First-principles data

crystal & symmetry & theory & lowest optical phonon at the zone centre (negative if imaginary) [cm⁻¹] \\
\hline
MgTiCuZn & F-43m & HISS & 129.5 \\